Calculated properties

compound; space group; system; functional; remark; result
CuRh3Ca2Sb4; #115; neutral antimony-site vacancy (VSb) (site 1 of 3), 30-atom cell; DFT-r2SCAN; -; electronic DOS in a window of about ±0.4 eV centered on the Fermi energy 0.572 states/eV per atom
InPd2Sb; #187; bismuth atom occupying an antimony lattice site (BiSb), 1 in 8; HSEsol; -; electronic DOS in a window of about ±0.4 eV centered on the Fermi energy 0.386 states/eV per atom
Zr2HfCN2; #139; oxygen atom occupying a carbon lattice site (OC), 1 in 5; rMGGAC; -; electronic DOS in a window of about ±0.4 eV centered on the Fermi energy 0.291 states/eV per atom
Zn7V; #225; mercury atom occupying a zinc lattice site (Hg_Zn) (next to 12 Zn), 1 in 28; optB86b-vdW; -; "electronic DOS in a window of about ±0.4 eV centered on the Fermi energy 0.478 states/eV per atom; spin polarization around the Fermi energy -3.61 %; total spin moment ms of the cell 1.022 Bohr magnetons; maximum local spin moment 0.523 Bohr magnetons"
TaNi14Zn; P4/mmm; -; DFT-PBEsol; -; "electronic DOS in a window of about ±0.4 eV centered on the Fermi energy 1.339 states/eV per atom; spin polarization around the Fermi energy -40.23 %; maximum local spin moment 0.723 Bohr magnetons"
Ti2CaO4; #63; selenium atom occupying an oxygen lattice site (SeO) (next to 2 Ca and 3 Ti), 1 in 24; r²SCAN+rVV10; -; electronic DOS in a window of about ±0.4 eV centered on the Fermi energy 0.416 states/eV per atom
Al2Y3S6; #12; -; HSE03; -; electronic DOS in a window of about ±0.4 eV centered on the Fermi energy 0.441 states/eV per atom
Nb2TaHfC4; #160; phosphorus atom occupying a carbon lattice site (PC) (next to 3 Hf and 3 Nb), 1 in 16; DFT-r2SCAN; -; electronic DOS in a window of about ±0.4 eV centered on the Fermi energy 0.269 states/eV per atom
GeSi2C2Sn; #186; neutral tin antisite on the germanium site (SnGe), 36-atom cell; DFT-HSE06; -; electronic DOS in a window of about ±0.4 eV centered on the Fermi energy 0.113 states/eV per atom
NiCo5S8; #216; copper atom occupying a nickel lattice site (CuNi), 1 in 4; DFT-PBEsol; -; electronic DOS in a window of about ±0.4 eV centered on the Fermi energy 0.594 states/eV per atom
SrYZn2Ga2; P-3m1; neutral Ga-on-Zn antisite, 24-atom cell; DFT-HSE06; -; electronic DOS in a window of about ±0.4 eV centered on the Fermi energy 0.312 states/eV per atom
Sn6GeSi3; #1; -; DFT-HSE06; -; electronic DOS in a window of about ±0.4 eV centered on the Fermi energy 0.091 states/eV per atom
Pt6Ba2GeAs; #166; -; r²SCAN+rVV10; -; electronic DOS in a window of about ±0.4 eV centered on the Fermi energy 0.366 states/eV per atom
AgCsCl3; #139; -; DFT-PBEsol; -; electronic DOS in a window of about ±0.4 eV centered on the Fermi energy 0.214 states/eV per atom
TaWSe4; P-6m2; Mo substituting for W, 1 in 4; DFT (LDA); -; electronic DOS in a window of about ±0.4 eV centered on the Fermi energy 0.379 states/eV per atom
Mo3TiS6Se2; #6; -; HSEsol; -; electronic DOS in a window of about ±0.4 eV centered on the Fermi energy 0.201 states/eV per atom
BiPd2Sr; #166; neutral strontium-site vacancy (VSr), 32-atom cell; r²SCAN+SOC; -; electronic DOS in a window of about ±0.4 eV centered on the Fermi energy 0.491 states/eV per atom
In2Pd7Sr3; #166; barium atom occupying a strontium lattice site (BaSr) (20-fold site), 1 in 12; rMS-RPBEl; -; electronic DOS in a window of about ±0.4 eV centered on the Fermi energy 0.427 states/eV per atom
Ru2VTi3Si4; #38; -; DFT-r2SCAN; -; "electronic DOS in a window of about ±0.4 eV centered on the Fermi energy 0.582 states/eV per atom; spin polarization around the Fermi energy -2.04 %; maximum local spin moment 1.367 Bohr magnetons"
Zr3CN; R3m; neutral N vacancy, 35-atom cell; DFT-PBEsol; doubtful: the average over energy may be far from the value at the Fermi level itself, and can even change the other way; electronic DOS in a window of about ±0.4 eV centered on the Fermi energy 0.567 states/eV per atom
AlGaSc; #187; zinc atom occupying a gallium lattice site (ZnGa), 1 in 12; r²SCAN+SOC; -; electronic DOS in a window of about ±0.4 eV centered on the Fermi energy 0.346 states/eV per atom
Ti5V3C2N2; Cm; -; r²SCAN+rVV10; -; electronic DOS in a window of about ±0.4 eV centered on the Fermi energy 0.540 states/eV per atom
In5Se8; #119; neutral selenium-site vacancy (VSe) (3-fold site), 26-atom cell; DFT-PBEsol; -; electronic DOS in a window of about ±0.4 eV centered on the Fermi energy 0.154 states/eV per atom
Sn2Ge9Si5; #8; bismuth atom occupying a germanium lattice site (BiGe) (site 2 of 9), 1 in 27; DFT-PBEsol; -; electronic DOS in a window of about ±0.4 eV centered on the Fermi energy 0.177 states/eV per atom